RuIr2 [P-3m1] by r2SCAN => absolute ratio of negative- to positive-Grüneisen mode contributions to thermal expansion at room temperature, calculated with r²SCAN 0.00 %, direction-averaged CLTE at room temperature (full QHA with r2SCAN) 7.0 ppm/K
cubic Co20Mn3B6 [Fm-3m] by r2SCAN => absolute ratio of negative- to positive-Grüneisen mode contributions to thermal expansion at room temperature, calculated with r²SCAN 0.00 %, direction-averaged CLTE at room temperature (full QHA with r2SCAN) 13.8 ppm/K
rhombohedral Ga2Zn15Y2 [R-3m] by r2SCAN => absolute ratio of negative- to positive-Grüneisen mode contributions to thermal expansion at room temperature, calculated with r²SCAN 0.00 %, direction-averaged CLTE at room temperature (full QHA with r2SCAN) 20.8 ppm/K, Young's modulus × (r2SCAN average linear CTE at room temperature)² 51.6 J/(m³ K²)
Cu2ZnSnSe2S2 [Fmm2] by r2SCAN => absolute ratio of negative- to positive-Grüneisen mode contributions to thermal expansion at room temperature, calculated with r²SCAN 10 %, direction-averaged CLTE at room temperature (full QHA with r2SCAN) 10.3 ppm/K, adiabatic temperature rise per unit pressure at room temperature from r2SCAN 4.83 K/GPa
antiperovskite Sc3AlC [Pm-3m] by r2SCAN => absolute ratio of negative- to positive-Grüneisen mode contributions to thermal expansion at room temperature, calculated with r²SCAN 0.00 %, direction-averaged CLTE at room temperature (full QHA with r2SCAN) 7.6 ppm/K
monoclinic ZrSc2Te4 [C2/m] by r2SCAN => absolute ratio of negative- to positive-Grüneisen mode contributions to thermal expansion at room temperature, calculated with r²SCAN 0.00 %, direction-averaged CLTE at room temperature (full QHA with r2SCAN) 12.4 ppm/K
Zr6FeGa2 [P-62m] by r2SCAN => absolute ratio of negative- to positive-Grüneisen mode contributions to thermal expansion at room temperature, calculated with r²SCAN 0.00 %, direction-averaged CLTE at room temperature (full QHA with r2SCAN) 11.0 ppm/K
Zr2Si [I4/mcm] by r2SCAN => absolute ratio of negative- to positive-Grüneisen mode contributions to thermal expansion at room temperature, calculated with r²SCAN 0.00 %, direction-averaged CLTE at room temperature (full QHA with r2SCAN) 7.3 ppm/K, thermal expansion mismatch (r2SCAN mean αL at room temperature vs. 21 × 10⁻⁶/K) 13.9 ppm/K
two-layer pseudowollastonite (CaSiO3) [C2/c] by r2SCAN => absolute ratio of negative- to positive-Grüneisen mode contributions to thermal expansion at room temperature, calculated with r²SCAN 0.00 %, direction-averaged CLTE at room temperature (full QHA with r2SCAN) 14.0 ppm/K, Young's modulus × (r2SCAN average linear CTE at room temperature)² 21.3 J/(m³ K²); vs measured: linear thermal expansion coefficient = 11.18 10⁻⁶/K (α, 298 to 1273 K)
Zr4GeSi3 [P21/m] by r2SCAN => absolute ratio of negative- to positive-Grüneisen mode contributions to thermal expansion at room temperature, calculated with r²SCAN 0.00 %, direction-averaged CLTE at room temperature (full QHA with r2SCAN) 8.2 ppm/K
KTa3O8 [P21/c] by r2SCAN => absolute ratio of negative- to positive-Grüneisen mode contributions to thermal expansion at room temperature, calculated with r²SCAN 1 %, direction-averaged CLTE at room temperature (full QHA with r2SCAN) 9.4 ppm/K, r2SCAN thermoelastic relaxation strength Δ at room temperature 7.05 parts per thousand
grossite Al4CaO7 by r2SCAN => absolute ratio of negative- to positive-Grüneisen mode contributions to thermal expansion at room temperature, calculated with r²SCAN 31 %, direction-averaged CLTE at room temperature (full QHA with r2SCAN) 2.6 ppm/K, absolute difference between the r2SCAN mean linear thermal expansion coefficient from 300 to 1000 K and 5 × 10⁻⁶/K 0.9 ppm/K; vs measured: linear thermal expansion coefficient = 5 10⁻⁶/K (273 to 1123 K)